Computed values

When Ag1 H6 Rh1 Sr1 (F-43m) is calculated with optB88-vdW, the hole mass (harmonic mean over directions) is 1.297 m_e.
When Ca1 O5 Sn2 (C2/c) is calculated with PBEsol, the hole mass (harmonic mean over directions) is 2.138 m_e.
We ran r2SCAN on C4 Cd3 N8 Sr1 (R-3m) (remark: doubtful) and found that its hole mass (harmonic mean over directions) is 0.792 m_e.
We ran TM on Al1 Ir1 Mg1 Zr1 (F-43m) and found that its hole mass (harmonic mean over directions) is 0.630 m_e.
When Br3 F1 H1 Rb5 (Cm) is calculated with r²SCAN+SOC, the hole mass (harmonic mean over directions) is 7.658 m_e.
When Rb2LaAgI6 (P-3m1) is calculated with r2SCAN, the hole mass (harmonic mean over directions) is 1.230 m_e.
When Cd2Zn4S5Se (R3m) is calculated with TASK, the hole mass (harmonic mean over directions) is 0.528 m_e.
When Cd1 Pb1 Se1 Te1 (P3m1) is calculated with LDA, the hole mass (harmonic mean over directions) is 0.511 m_e.